First-principles data

hexagonal gallium nitride, Cd_Ga-Mg_Ga complex, charge 0, spin 1, about Cs symmetry, nucleus: Mg with 4 N at 2.02 to 2.06 Å, part of the defect, 2.06 Å from the atom with the most spin
functional: PBEsol on HSE06 geometries
CQ(²⁵Mg): 6.16 MHz
spin-up minus spin-down electron count in the atom's Voronoi cell: 0.005 electrons

Ge(111):H (1 H per top Ge), etch step (*Ge)GeF3 + H2O(g) → *GeH + GeF3(OH)(g) (H2O breaking the last Ge-Ge back bond; once the site has reacted with 2 HF), 1.25 nm² cell
functional: r2SCAN+rVV10
remark: this method missed its lab check on barriers; may include the relief of strain in an etched pit
backward barrier from the surface-bound products: 1.76 eV